Computed values

With PBEsol + Landauer transport, we obtain for the Σ9 (111)/(-1-15)[1-10] asymmetric tilt grain boundary in CsCl-type RhAl (remark: the same calculation in r2SCAN missed its lab check on pure metals' clean boundaries; may not be converged) an area-specific resistance of 6.38 fΩ m², a mean electron reflectance with the (111) grain as the incident side of 73.0 %, a mean electron reflectance with the (-1-15) grain as the incident side of 75.1 % and an area-normalized Landauer conductance of 0.1162 ×10¹⁵ S/m².